A Hf atom (bonded to 3 N and 5 C, and to O of the surface) of intact adsorbed HfCp(NMe2)3 on bare bixbyite In2O3(111) (coverage 0.56 per nm²) was studied in PBEsol ΔSCF on r2SCAN+rVV10 geometries (remark: not checked against measurements; at best metastable, as a reacted form is lower; less sure for a transition metal in a compound), where its Hf 4f7/2 CLS (reference: Hf coordinated to 3 N and 5 C in a free CpHf(NMe2)3 molecule) equals 1.10 eV. Within HSE06 ΔSCF on r2SCAN+rVV10 geometries, a surface Hf atom (bonded to 6 O, and to S of the adsorbate; 1.1 Å below the adsorbate-free surface's top heavy atom) beside intact adsorbed EtSH on monoclinic HfO₂(001) hydroxylated to 7.6 bridged OH groups/nm² (coverage 0.95 per nm²) (remark: its lab check passed, but had no case like this; less sure for a transition metal in a compound) is found to have a binding energy offset of the hafnium 4f7/2 photoemission peak from the substrate's own peak of -0.05 eV. Within PBEsol ΔSCF on r2SCAN+rVV10 geometries, a Hf atom (bonded to 4 O, and to Ru of the surface) of intact adsorbed Hf(OEt)4 on uncovered (0001) face of ruthenium (coverage 0.63 per nm²) (remark: not checked against measurements; less sure for a transition metal in a compound) is found to have a core-level Hf 4f7/2 binding-energy shift (relative to Hf bonded to 4 O in gaseous Hf(OEt)4, after adding the adsorbate-free surface's work function) of -0.84 eV. A Hf atom (in C6H18HfN3; bonded to 2 N and 2 H, and to 2 Ge of the surface) of the adsorbed product of the step Hf(NMe2)3* → Hf(NMe2)2* + NMe2* (earlier: Hf(NMe2)4 dissociates at its bond to NMe2) on bare Ge(100), with buckled dimers (p(2×2)) (coverage 0.78 per nm²) was studied in r2SCAN ΔSCF on r2SCAN+rVV10 geometries (remark: not checked against measurements; the product may have lower forms; less sure, as electrons probably drifted into a level that the hole pulls down; less sure for a transition metal in a compound), where its Hf 4f7/2 BE shift vs. Hf coordinated by 4 N in a free TDMAH molecule equals 0.67 eV and its hafnium 4f7/2 core-level shift, final-state component, relative to Hf bonded to 4 N in gaseous TDMAH equals -2.39 eV.